Formula & Symmetry & Case & Method & Volume [Å³ per atom] \\
\hline
Hg$_2$MgSTe$_2$ & I$\bar{4}$m2 & - & DFT (r2SCAN) & 31.6 \\
HfMn2As2 & I4/mmm & - & hybrid DFT (HSE06) & 14.5 \\
InGaWO6 & P-31c & - & DFT-PBEsol & 11.4 \\
Hf5ZrC2P2 & Amm2 & +3% biaxial strain in the (100) plane & DFT-PBEsol & 16.3 \\